{"compound": "AgInTe2", "space_group": "R3m", "method": "WC", "density of states within about 0.2 eV of the Fermi level [states/eV per atom]": 0.193, "mean Fermi velocity [10⁵ m/s]": 3.463}
{"compound": "NbPt2", "space_group": "Immm", "method": "LDA", "density of states within about 0.2 eV of the Fermi level [states/eV per atom]": 0.527, "mean Fermi velocity [10⁵ m/s]": 6.360}
{"compound": "Ga4Al3N5P2", "space_group": "Cm", "method": "r2SCAN+D3(BJ)", "remark": "doubtful: it includes the strain energy of another functional's geometry", "energy of formation [eV/atom]": -0.74}
{"compound": "Ge5Si3", "space_group": "Cm", "system": "+2% biaxial strain in the (010) plane", "method": "HSE06", "longest distance from Si to its first shell of neighbours [Å]": 2.454, "strain normal to the (010) plane [%]": -0.759}
{"compound": "Rh3As2", "space_group": "P-3m1", "method": "rMS-RPBEl", "density of states within about 0.2 eV of the Fermi level [states/eV per atom]": 1.075}
{"compound": "Al3NP2", "space_group": "P-4m2", "system": "uniaxial strain ∥ [001]: +1.5%", "method": "r2SCAN", "remark": "without LO-TO splitting", "top optical phonon [cm-1]": 607}
{"compound": "Na3BiS4", "space_group": "I-43m", "method": "MGGAC", "mean electron mass [m_e]": 0.83}
{"compound": "HfTiZnIn", "space_group": "P4mm", "system": "ε_biax = +2.4% in the (001) plane", "method": "r2SCAN", "volume [Å³/atom]": 18.5}
{"compound": "Ti2GeSi2", "space_group": "Immm", "method": "AM05", "energy of formation [eV/atom]": -0.57}
{"compound": "V3Sn", "space_group": "P4/mmm", "measured": "V3Sn (cubic, Pm-3n): formation enthalpy = -66.9 kJ/mol (298 K)", "method": "PET-OMat-S (machine-learned potential)", "energy of formation [eV/atom]": -0.04}
{"compound": "Hf3TaAl2C2", "space_group": "P3m1", "method": "HSE06", "density of states within about 0.2 eV of the Fermi level [states/eV per atom]": 0.224}
{"compound": "V4MoAl", "space_group": "P4/mmm", "system": "at 2 GPa", "method": "r2SCAN", "calculated band gap [eV]": 0.00}